Simulation summary

* rhombohedral Sr₄ZnHg₃O₈ (R3̄m): HSE06 hybrid DFT ΔE_mix vs. R3̄m SrZnO₂ and R3̄m SrHgO₂ 5.926 meV per atom
* rhombohedral Sr₄Zn₃HgO₈ (R3̄m): HSE06 hybrid DFT ΔE_mix vs. R3̄m SrZnO₂ and R3̄m SrHgO₂ 6.332 meV per atom